{"formula": "NaNi2Mo2O10H3", "sg": "C2/m", "xc": "r2SCAN+U", "Ni 3d PDOS per atom integrated over occupied states": 8.2, "occupied Ni 3d band center relative to the valence band maximum [eV]": -2.32, "Mo 4d PDOS per atom integrated over occupied states": 3.4, "occupied Mo 4d band center relative to the valence band maximum [eV]": -4.26, "O 2p PDOS per atom integrated over occupied states": 4.9, "occupied O 2p band center relative to the valence band maximum [eV]": -2.88}
{"formula": "CuHfSnS3", "sg": "Pmma", "xc": "r2SCAN+rVV10", "ε_2 at 3 eV excluding the intraband (Drude) term": 12, "ε_2 at 5 eV excluding the intraband (Drude) term": 7.2}
{"formula": "Br₂HgV", "sg": "P2/c", "xc": "HSE06 hybrid DFT", "theoretical band gap E_g [eV]": 2.62}
{"formula": "CdLuNi₄", "sg": "F4̄3m", "xc": "r2SCAN meta-GGA", "closest Ni–Ni contact distance [Å]": 2.42, "nearest-neighbour bond length d(Lu–Ni) [Å]": 2.86, "nearest-neighbour bond length d(Ni–Cd) [Å]": 2.86}
{"formula": "Br₈In₂PbU", "sg": "P1̄", "xc": "r2SCAN+U shifted to the HSE06 gap", "refractive index in the long-wavelength limit": 2.01, "optical dielectric constant": 4.05, "RI at 589 nm": 2.19, "Δn(λ → ∞)": 0.141, "birefringence Δn at 589 nm": 0.355, "optical absorption edge at 1 μm⁻¹ (direct transitions only) [eV]": 2.15}
{"formula": "K₅O₆Re", "sg": "C2/m", "xc": "r2SCAN meta-GGA", "K/G": 1.77, "compressional wave velocity [km s⁻¹]": 4.40, "transverse speed of sound [km s⁻¹]": 2.50, "v_m [km s⁻¹]": 2.78, "Debye temperature T_D [K]": 325, "amorphous limit of the lattice thermal conductivity [W/m·K]": 0.81}
{"formula": "Hf₉InSn₂", "sg": "P4/mmm", "xc": "r2SCAN meta-GGA", "bandwidth of hyperbolic dispersion [eV]": 0.00, "interband ε_2 averaged over 800–2500 nm": 48}
{"formula": "AlGeZr₂", "sg": "P2₁/m", "xc": "r2SCAN meta-GGA", "small-sphere absorption in water over the 400–700 nm range [μm²/μm³]": 14, "small-sphere absorption in water over the 700–1350 nm range [μm²/μm³]": 6.1}
{"formula": "CsPu3F9", "sg": "P-6m2", "xc": "r2SCAN+U", "formation energy per atom [eV atom⁻¹]": -3.80}
{"formula": "Rb2SnBr2Cl2", "sg": "I4/mmm", "xc": "r2SCAN+rVV10", "electric field gradient V_zz at Br [×10²¹ V/m²]": 10.5, "η of the EFG at Br": 0.00, "abs(C_Q) for Br [MHz]": 78.3, "position of the highest-frequency peak in the bromine NQR spectrum [MHz]": 39.1, "electric field gradient V_zz at Cl [×10²¹ V/m²]": 9.03, "η of the EFG at Cl": 0.23}
{"formula": "CoSbTe", "sg": "P2₁3", "xc": "HSE06 hybrid DFT", "theoretical band gap E_g [eV]": 0.85}
{"formula": "Cl₉P₂Rb₃", "sg": "P3̄m1", "xc": "HSE06 hybrid DFT", "theoretical direct gap E_g^dir [eV]": 2.59, "theoretical band-gap energy (incl. SOC) [eV]": 2.53}
{"formula": "AgMg₂Sn", "sg": "P2₁/m", "xc": "r2SCAN meta-GGA", "Ag 4d partial density of states at the Fermi level per eV per Ag atom": 0.037, "Sn 5s partial density of states at the Fermi level per eV per Sn atom": 0.025, "Sn 5p partial density of states at the Fermi level per eV per Sn atom": 0.55}
{"formula": "LiTaCl6", "sg": "P-31m", "xc": "r2SCAN+rVV10", "nearest-neighbour bond length d(Ta–Cl) [Å]": 2.36, "nearest-neighbour bond length d(Li–Cl) [Å]": 2.52}
{"formula": "Pd₃Sb₂Sr₂", "sg": "P2₁/c", "xc": "r2SCAN+rVV10", "nearest-neighbour bond length d(Pd–Sb) [Å]": 2.59, "nearest-neighbour bond length d(Sr–Pd) [Å]": 3.06}
{"formula": "K2Cu2PaTe4", "sg": "C2/m", "xc": "r2SCAN+rVV10", "magnitude of m_s(Pa) with SOC [Bohr magnetons]": 0.97}
{"formula": "BaK₂MgSb₂", "sg": "Pmc2₁", "xc": "r2SCAN+rVV10", "K 3p PDOS per atom integrated over occupied states": 6.0, "occupied K 3p band center relative to the valence band maximum [eV]": -14.83, "Ba 5p PDOS per atom integrated over occupied states": 6.0, "occupied Ba 5p band center relative to the valence band maximum [eV]": -13.21, "Sb 5s PDOS per atom integrated over occupied states": 1.8, "occupied Sb 5s band center relative to the valence band maximum [eV]": -8.01}
{"formula": "La2MgZnS5", "sg": "Cmc21", "xc": "r2SCAN meta-GGA", "occupied S 3p band center relative to the valence band maximum [eV]": -2.18}
{"formula": "AlGeTa", "sg": "F222", "xc": "r2SCAN meta-GGA", "Ge 4p PDOS per atom integrated over occupied states": 2.7, "occupied Ge 4p band center relative to the Fermi level [eV]": -3.54}
{"formula": "BiC₄Ti₈", "sg": "C2/m", "xc": "r2SCAN meta-GGA", "elastic modulus c46 [GPa]": 10.3}
{"formula": "Ag₇Sr₃Zn₂", "sg": "R3̄m", "xc": "r2SCAN meta-GGA", "nearest-neighbour bond length d(Ag–Zn) [Å]": 2.68, "closest Ag–Ag contact distance [Å]": 2.90, "nearest-neighbour bond length d(Sr–Zn) [Å]": 3.36, "nearest-neighbour bond length d(Sr–Ag) [Å]": 3.39}
{"formula": "Nb₂Si", "sg": "Pnma", "xc": "r2SCAN meta-GGA", "G-modulus [GPa]": 112, "modulus of elasticity [GPa]": 282, "Poisson's ratio (μ)": 0.26, "D_calc [g cm⁻³]": 7.18, "hydrostatic bulk modulus [GPa]": 197, "universal elastic anisotropy (A_U)": 0.33}
{"formula": "ordered FeTe₀.₅Se₁.₅", "sg": "Pm", "xc": "r2SCAN meta-GGA", "elastic modulus c11 [GPa]": 141, "elastic modulus c12 [GPa]": 34.2, "elastic modulus c13 [GPa]": 38.4, "elastic modulus c22 [GPa]": 76.4, "elastic modulus c23 [GPa]": 27.2, "elastic modulus c33 [GPa]": 116}
{"formula": "AgCl₆Fr₂Mo", "sg": "Fm3̄m", "xc": "r2SCAN+U+rVV10", "volume [A^3/atom]": 28.1}